Simulation summary

[PBEsol] GaCuSi2O6 (space group R3) (remark: doubtful: the gap is so narrow that the bands may be inverted): electron effective mass = 0.36 mₑ
[optPBE-vdW] K3NbSe2Te2 (space group Fmm2): electron effective mass = 0.97 mₑ